At the B3LYP-D4/C-PCM with 12 explicit outer waters level, aqueous [Sn(H3SiO4)(OH)5]²⁻ (octahedral, singlet, ligand bound by 1 O, protonated at O ×3; ligand, in any protonation state: silicate) shows an average distance between Sn and the ligand's coordinating O of 2.087 Å, an average tin–hydroxide bond distance of 2.092 Å, a hydrogen-bond number NHB (donor: solute, acceptor: outer waters) of 6 and a total number of HBs accepted from the outer solvating waters of 11.